Simulation summary

* (101)-oriented alpha-cristobalite SiO2 with 4.9 Q3 Si-OH surface sites per nm², band of the Si-O stretch of OH bonded to Ga and Si (mixed with the Si-O stretch of OH bonded to Hf and Si; one mode per cell) at the reacting site after the step Ga-O-H* + HfCl4 → Ga-O-HfCl3* + HCl (earlier: GaMe3 binds at O-H and loses Me as CH4, then H2O replaces the grafted group's Me with OH, releasing CH4 (twice)), 1.6 nm² supercell: rev-vdW-DF2 (remark: the product may have lower forms) average length of the stretching bonds 1.688 angstrom